[PW91] Au3Ga3Bi2 (space group Pmm2, #25) (remark: doubtful: it includes the strain energy of another functional's geometry): E_form = -0.02 eV atom⁻¹